GaO (gallium monoxide) [Immm], (0 1 0) facet, 6.0 Å film
functional: HISS
EA: 2.4 eV

Cs2Se (cesium selenide), (010)-cut slab, about 10 Å thick, with K for the outermost Cs
functional: GGA-PBEsol
EA: 1.5 eV

(0 0 1)-oriented α-gallium dibromide surface, 10.0 Å film
functional: SOGGA
EA: 3.4 eV

Bi1 Sb1 Se1 Te2 [Cm], nanosheet, 2 layers
functional: r2SCAN+D4
remark: doubtful
EA: 4.4 eV